Simulation summary

| Compound | Case | Method | Remark | Stable charge with the Fermi level at the VBM of orthorhombic Hf0.5Zr0.5O2 [e] | Stable charge with the Fermi level at the CBM of orthorhombic Hf0.5Zr0.5O2 [e] |
|---|---|---|---|---|---|
| O vacancy near the o-Hf₀.₅Zr₀.₅O₂(100)/a-Al₂O₃ interface | d = 1.3 Å from interface 1 into a-Al₂O₃, local coordination 3 × Al | HSE | one site in one model; shallow levels aren't counted; includes a wider rearrangement of the stack; a lower structure may be missing | 2 | 0.00 |